Neutral Li_i in PdRbCsS2 in Imm2 (35 atoms per supercell) was studied in TM, where its calculated widest gap near the Fermi level equals 1.195 eV and its calculated gap between filled and empty levels equals 0.000 eV.
Within HSE06+D3(BJ), neutral V_Se (site 5 of 5) in Pt2TaSSe5 in P3m1 (36-atom cell, chemical potentials of the pure elements) (remark: doubtful: it includes the strain energy of another functional's geometry) is found to have a defect formation energy of 2.45 eV.
Within r2SCAN+SOC, neutral S_i in W2Ta2SSe7 in P3m1 (36 atoms per supercell) is found to have a density of states within about 0.4 eV of the Fermi level of 0.350 states/eV per atom.
Neutral V_Te in Cd4S3Te in P-4m2 (32-atom cell, chemical potentials of the pure elements) was studied in DFT (LDA) (remark: doubtful: it includes the strain energy of another functional's geometry), where its defect formation energy equals 2.93 eV.
P_S (next to 3 W) in VW3S6Se2 in Imm2 (sublattice concentration 1/12) was studied in DFT (LDA), where its density of states within about 0.4 eV of the Fermi level equals 0.438 states/eV per atom.
Within DFT (PBEsol), Mn_Bi in BiSn2Au6 in C2/c (sublattice concentration 1/4) is found to have a density of states within about 0.4 eV of the Fermi level of 0.384 states/eV per atom, a spin polarisation near the Fermi level of -2.03 %, a net spin moment of the cell of 4.167 μB and a largest spin moment on one atom of 4.153 μB.
Se_Ge in spinel Ni2GeO4 (sublattice concentration 1/8) was studied in r2SCAN+rVV10, where its net spin moment of the cell equals 32 μB and its largest spin moment on one atom equals 1.676 μB.
Within DFT (PBEsol), Lu2C3N6 in R32 is found to have a calculated widest gap near the Fermi level of 3.621 eV and a calculated gap between filled and empty levels of 3.621 eV.